We ran PET-OMat-S (machine-learned potential) on ordered Ta0.5Nb0.5C [P4/mmm] and found that its formation energy per atom is -0.58 eV atom⁻¹.
When niobium disulfide [P63/mmc] is calculated with PBE+D3(BJ), the formation energy per atom is -1.17 eV atom⁻¹. Experiment gives NbS2 (phase not stated) a formation enthalpy of -356 kJ/mol (298.15 K).
When CuF4Mg [Cmmm] is calculated with revTPSS (remark: doubtful: it includes the strain energy of another functional's geometry), the formation energy per atom is -2.45 eV atom⁻¹.
We ran LDA on Al3BiO6 [Cm] (remark: doubtful: it includes the strain energy of another functional's geometry) and found that its formation energy per atom is -2.63 eV atom⁻¹.
When ordered LiCl0.25I0.75 [P3m1] is calculated with PBEsol+D3(BJ) (remark: doubtful: it includes the strain energy of another functional's geometry), the formation energy per atom is -1.57 eV atom⁻¹.
When CoCu9Pt2 [P4/mmm] is calculated with PBEsol, the formation energy per atom is -0.02 eV atom⁻¹.
We ran vdW-DF on Ti4HfCN4 [R3m] (remark: doubtful: it includes the strain energy of another functional's geometry) and found that its formation energy per atom is -1.73 eV atom⁻¹.
We ran PET-OMat-S (machine-learned potential) on ordered PdGe0.25Si0.75 [R3] and found that its formation energy per atom is -0.36 eV atom⁻¹.
We ran PBEsol on GeHfO8Zr2 [P-4m2] and found that its formation energy per atom is -2.99 eV atom⁻¹.
We ran MACE-MPA-0 (machine-learned potential) on FeNi6Pt [Pmm2] and found that its formation energy per atom is -0.05 eV atom⁻¹.
We ran PBE on Mg2S3Zn [P-3m1] and found that its formation energy per atom is -1.12 eV atom⁻¹.
We ran LDA on AlB3N4 [Imm2] (remark: doubtful: it includes the strain energy of another functional's geometry) and found that its formation energy per atom is -1.09 eV atom⁻¹.
When AgLi3Se2 [R-3m] is calculated with PBEsol, the formation energy per atom is -0.72 eV atom⁻¹.
We ran r2SCAN on O5TiW [I4mm] and found that its formation energy per atom is -2.57 eV atom⁻¹.
When PbSSe2Zn2 [P-3m1] is calculated with r2SCAN, the formation energy per atom is -0.56 eV atom⁻¹.
When Pt2RhTe6 [C2/m] is calculated with r2SCAN (remark: doubtful: it includes the strain energy of another functional's geometry), the formation energy per atom is -0.46 eV atom⁻¹.
When C2Zr [I41/amd] is calculated with MACE-MPA-0 (machine-learned potential) (remark: doubtful: it relaxed to a cell whose proportions differ from the given one's by over 8%), the formation energy per atom is 1.72 eV atom⁻¹.
When PZT 50/50 [Pmm2] is calculated with BLYP (remark: doubtful: it relaxed to a cell whose proportions differ from the given one's by over 8%), the formation energy per atom is -2.66 eV atom⁻¹.
We ran LDA on AlAsInP [P3m1] and found that its formation energy per atom is -0.37 eV atom⁻¹.
When HfZr5C3N3 [Cm] is calculated with SCAN (remark: doubtful: it includes the strain energy of another functional's geometry), the formation energy per atom is -1.58 eV atom⁻¹.
We ran LDA on GeO8SiW2 [Pmmm] (remark: doubtful: it includes the strain energy of another functional's geometry) and found that its formation energy per atom is -2.27 eV atom⁻¹.
We ran RPBE on lanthanum lutetium oxide [P21/m] (remark: doubtful: it includes the strain energy of another functional's geometry) and found that its formation energy per atom is -3.39 eV atom⁻¹.
When half-Heusler InLiSn [F-43m] is calculated with r2SCAN, the formation energy per atom is -0.30 eV atom⁻¹.
When high quartz (silica) is calculated with WC (remark: doubtful: it includes the strain energy of another functional's geometry), the formation energy per atom is -2.84 eV atom⁻¹. Experimentally, SiO2 (phase not stated) has a formation enthalpy of -910.9 kJ/mol (298 K).